Within DFT (PBEsol), the Ag-Cu compound AgCu8 (space group No. 148) (remark: doubtful) is found to have a DOS near EF (about ±0.2 eV) of 0.299 states/eV per atom.

Within DFT (PBEsol), In3Al2PSb4 (space group C2) (-3% biaxial strain in the (001) plane) (remark: doubtful: two programs disagree under PBEsol) is found to have a me* of 0.05 mₑ.

Within DFT (PBEsol), NdIrSb (space group I41md) is found to have a ρ of 10.82 g cm⁻³, a mean distance to the closest neighbouring atom of 2.740 Å, an a of 4.108 Å, a lattice parameter c of 16.67 Å and an average Sb-site bond length (3 nearest neighbors) of 2.591 Å.

Within HSE12s, BaSr2Mg3O6 (barium strontium magnesium oxide) (space group No. 5) (+4.5% shear deformation between [100] and [010]) is found to have a me* of 0.43 mₑ.

Co5NiSe8 (cobalt nickel selenide) (space group No. 216) was studied in MACE-MPA-0 (machine-learned potential), where its bulk modulus K equals 98 GPa.

the Ca-Ni-Pb compound Ca8Ni3Pb (space group No. 6) (cell parameters taken from Ca8CuNi3) was studied in r2SCAN meta-GGA, where its mean distance to the closest neighbouring atom equals 2.798 Å and its average Pb-site bond length (2 nearest neighbors) equals 2.656 Å.

Within DFT-LDA, the Ta-Au-Al compound Ta2AuAl (space group No. 139) is found to have a theoretical VBM–CBM gap of 0.00 eV.

Measurements on BaTiO3 (perovskite, P4mm) find a band gap of 3.22 eV. Within HISS+SOC, BaTiO3 (space group Amm2) is found to have a theoretical VBM–CBM gap of 4.60 eV.

Within r2SCAN-L, the Ca-Tl-Bi compound CaTl2Bi2 (space group No. 194) (remark: doubtful: it includes the strain energy of another functional's geometry) is found to have an E_form of -0.20 eV per atom.

Within r2SCAN meta-GGA, B10N8AsP (space group C222) is found to have a volume per atom of 7.1 A^3/atom.

Within HSE06 hybrid DFT, C2H8N6NiS2 (space group No. 14) (under 4 GPa pressure) is found to have a theoretical smallest direct gap of 3.251 eV.

Within BEEF-vdW, La6GdSe8 (lanthanum gadolinium selenide) (space group No. 225) (-3.6% biaxial strain parallel to (001)) is found to have a DOS near EF (about ±0.4 eV) of 0.832 states/eV per atom, a degree of spin polarisation around EF of -39.02 % and a highest spin moment of any atom of 6.668 μB.

Cu8Ge (copper germanide) (space group No. 139) (+0.5% biaxial strain parallel to (001)) was studied in r2SCAN meta-GGA, where its DOS near EF (about ±0.2 eV) equals 0.276 states/eV per atom, its strain energy per atom equals 0.217 meV per atom and its avg. in-plane stress (+ = tension) equals 0.716 GPa.

CrFCl2 (space group No. 71) ((001)-plane biaxial strain: +2%, cell clamped out of plane) was studied in r2SCAN+rVV10, where its direction-averaged hole mass mh (harmonic mean) equals 2.044 mₑ, its highest spin moment of any atom equals 2.923 μB, its strain energy per atom equals 8.013 meV per atom and its avg. in-plane stress (+ = tension) equals 3.574 GPa.

MgIr2O6 (magnesium iridium oxide) (space group No. 113) was studied in r2SCAN meta-GGA, where its volume per atom equals 10.7 A^3/atom.

epsilon-W2C was studied in TASK, where its DOS near EF (about ±0.2 eV) equals 0.521 states/eV per atom.

In experiments on unstrained CaCO3 (calcite), the refractive index is 1.658 (at 589 nm, one index of a birefringent crystal). CaCO3 (space group No. 59) (cell parameters taken from SrCO3) was studied in HSE06+BSE, where its lowest direct exciton binding energy equals 1.845 eV, its energy of the first bright exciton equals 5.497 eV and its n(589 nm) with excitonic effects equals 1.796.

the Fe-Co-Pd-Au compound Fe2Co2Pd5Au3 (space group No. 8) was studied in EAM (force field), where its volume per atom equals 14.2 A^3/atom.

FeGe2 (space group I4/mcm) was studied in DFT (PBEsol), where its magnetic moment per atom equals 0.36 Bohr magnetons per atom.

Within EAM (force field), the Fe-Co-Pt compound Fe2CoPt3 (space group No. 65) (under 10 GPa pressure) is found to have a volume per atom of 12.3 A^3/atom.

Sr6AlGaO2 (strontium aluminum gallium oxide) (space group No. 123) (P4/mmm-ordered, unlike-pair fraction 33%) was studied in BEEF-vdW, where its DOS near EF (about ±0.4 eV) equals 0.690 states/eV per atom and its E − E(Fm-3m ordering) equals -0.131 meV per atom.

Within CHGNet 0.3.0 (machine-learned potential), the Ca-Ag compound CaAg2 (space group No. 74) (-1% biaxial strain parallel to (001)) is found to have a strain energy per atom of 0.468 meV per atom and an avg. in-plane stress (+ = tension) of -0.325 GPa.

Zn4MgSeTe4 (space group No. 160) was studied in PET-OMat-S+D3(BJ) (machine-learned potential), where its G_Hill equals 18.83 GPa, its Young's modulus (Voigt–Reuss–Hill average) equals 49.81 GPa, its C11 equals 76.80 GPa, its C12 equals 32.93 GPa, its C13 equals 28.23 GPa and its C33 equals 89.27 GPa.

the Zr-Pt-In compound ZrPt2In (space group No. 225) was studied in DFT (PBEsol), where its volume per atom equals 17.7 A^3/atom.